Computed values

crystal & symmetry & system & functional & remark & result \\
\hline
YScAs2O8 & I-4m2, no. 119 & neutral point defect V_As (site 2 of 2), 36-atom cell & DFT-r2SCAN & - & average outward relaxation of the first-neighbor shell around the defect -0.342 Å; maximum host-atom displacement 0.768 Å \\
orthorhombic CuGeO3 & Pmma, no. 51 & freestanding sheet, 1 layer & HSE03 & not the ground state & net magnetization 0.2 Bohr magnetons per atom \\
Ba4PtAg2 & C2/m & (110) surface, 4.5 Å film & optB88-vdW & - & vacuum work function 2.5 eV \\
(100)-oriented SrRu2SiP surface & I4mm, no. 107 & 6.2 Å film & HSEsol & - & density of states within about 0.2 eV of the Fermi energy 0.362 states/eV per atom \\
KOsOCl4 & C2/m, no. 12 & - & rVV10 & - & formation enthalpy -1.2 eV atom⁻¹ \\
Hf5S3Se5Te2 & P3m1, no. 156 & - & OFR2 & - & density of states within about 0.4 eV of the Fermi energy 0.220 states/eV per atom \\
PbInGaO4 & Imma, no. 74 & - & DFT-HSE06 & - & calculated band gap 2.6 eV \\
In2AlN3 & P6_3mc, no. 186 & neutral point defect V_N (next to 3 Al and 1 In), 48-atom cell & DFT-r2SCAN & - & average outward relaxation of the first-neighbor shell around the defect 0.056 Å; maximum host-atom displacement 0.314 Å \\
Hf2ZrTi2S10 & P3m1, no. 156 & - & B1WC & - & calculated largest Eg near the Fermi energy 1.143 eV; calculated occupied-unoccupied gap 1.143 eV \\
LuFe4Ge2 & P42/mnm & (100) surface, 7.0 Å film & PBEsol+DMFT & - & highest long-lived on-site d-electron moment in the paramagnetic (PM) phase 1.889 Bohr magnetons; max. d-shell μ_inst 2.397 Bohr magnetons \\
PuBr3 & Cmcm, no. 63 & freestanding sheet, 2 layers & rVV10 & - & net magnetization 1.2 Bohr magnetons per atom \\
LaAu3As2 & P-1, no. 2 & - & PET-OMAD-S (machine-learned potential) & - & atomic volume 21 Å^3/atom \\
YHBrI & P-3m1, no. 164 & freestanding sheet, 1 layer & rVV10 & doubtful & valence band maximum below the vacuum level 6.1 eV \\
(100)-oriented WPt5 surface & Cmmm, no. 65 & 7.8 Å film & DFT-r2SCAN & - & vacuum work function 5.4 eV \\
(11-20)-oriented BaPdAs surface & P-6m2, no. 187 & 8.6 Å film & TM & - & density of states within about 0.2 eV of the Fermi energy 0.751 states/eV per atom \\
Mo2RuCu & P4mm & (110) surface, 9.0 Å film & SOGGA & doubtful: it includes the strain energy of another functional's geometry & surface energy σ 2.4 J/m2 \\
(101)-oriented Ti5Fe4Ga surface & P4/mmm, no. 123 & 5.7 Å film & DFT (LDA) & doubtful: it includes the strain energy of another functional's geometry & surface energy σ 2.9 J/m2 \\
TaPt3Se8 & P-3m1 & neutral Pt-on-Se antisite (site 1 of 4), 36-atom cell & rVV10 & - & density of states within about 0.4 eV of the Fermi energy 0.306 states/eV per atom \\
(10-10)-oriented ScAgSe2 surface & P-3m1, no. 164 & 13.4 Å film & DFT (LDA) & - & valence band maximum below the vacuum level 5.7 eV \\
(110)-oriented HfNbMn2 surface & P4/mmm, no. 123 & 6.5 Å film & DFT-PBEsol & - & vacuum work function 4.5 eV \\
Nb5Mn4Ru & P4/mmm, no. 123 & point defect Ni_Ru, 1 in 4 & DFT-r2SCAN & - & density of states within about 0.4 eV of the Fermi energy 0.508 states/eV per atom; spin polarisation near the Fermi level -2.17 %; net spin magnetisation per cell 0.931 Bohr magnetons; maximum local spin moment 0.429 Bohr magnetons \\
Sc2Nb2BiAs & Cmcm & - & r²SCAN-L & - & density of states within about 0.4 eV of the Fermi energy 0.713 states/eV per atom \\
C15 NbCo2 & Fd-3m & Pb substituting for Nb, 1 in 8 & WC & doubtful: it includes the strain energy of another functional's geometry & substitution energy E_sub 1.5 eV \\
NbIrB3 & Cmcm & (001) surface, 4.7 Å film & DFT-r2SCAN & - & ⟨dNN⟩ 1.997 Å; film thickness measured between the outermost atomic centers 3.192 Å; shortest interatomic distance d_min 1.756 Å \\